When dissociation of adsorbed BHOC(CH3)(CHC(CH3)(O)) into acac* and BH* on Ru(10-15) (acac: acetylacetonate) is calculated with RPBE//rev-vdW-DF2 (remark: not checked against measurements), the ΔrE for separately adsorbed species is -0.38 eV.